Q: What does GGA-PBE give for AlSb?
A: The theoretical minimum direct energy gap is 1.313 eV.
In experiments on it, the smallest direct gap is 2.22 eV (single crystal, 300 K, p-type, electroreflectance).

Task: estimate the GGA-PBEsol result for tetragonal NbTiO₄ (#119).
Answer: formation energy -2.88 eV/atom

Task: estimate the GGA-PBE result for tetragonal ordered Hf₀.₅Zr₀.₅O₂ (#115) (+1.6% biaxial strain parallel to (001)).
Answer: strain energy 9.266 meV per atom and mean in-plane stress σ∥ (positive = tensile) 8.318 GPa

Q: What does r2SCAN+rVV10 give for tetragonal Ti₂BiKO₆ (#121) (remark: doubtful)?
A: The directionally averaged hole effective mass (harmonic mean) is 1.473 m_e.

Task: estimate the PBE+D3(BJ) result for monoclinic ordered SnS₀.₇₅Se₁.₂₅ (#8) (remark: doubtful).
Answer: directionally averaged hole effective mass (harmonic mean) 0.879 m_e

Task: estimate the LDA result for tetragonal ZnCr₆GeC₂ (#123).
Answer: elastic stiffness constant C33 521.8 GPa and elastic stiffness constant C44 66.04 GPa

Q: What does PBEsol+D3 give for tetragonal GaAl₂As₃ (#119)?
A: The directionally averaged hole effective mass (harmonic mean) is 0.186 m_e.

Q: What does GGA-PBEsol give for cubic Mn₂CoFe (#225)?
A: The theoretical bandgap energy is 0.00 eV.

Q: What does PBE+D3(BJ) give for trigonal ordered ReS₀.₅Se₁.₅ (#164)?
A: The formation energy is -0.17 eV/atom.

Task: estimate the GGA-PBEsol result for orthorhombic Ti₂SiO₆ (#21).
Answer: average volume per atom 17.7 A^3/atom

Q: What does GGA-PBEsol give for trigonal CoRu (#156)?
A: The electronic DOS in a window of about ±0.2 eV centered on the Fermi energy is 1.119 states/eV per atom, the DOS spin polarization near EF is -7.76 % and the max. atomic spin moment ms is 1.600 μ_B.

Q: What does r²SCAN give for monoclinic ordered Ge₀.₈₇₅Si₀.₁₂₅ (#8) (remark: doubtful: it includes the strain energy of another functional's geometry)?
A: The formation energy is 0.00 eV/atom.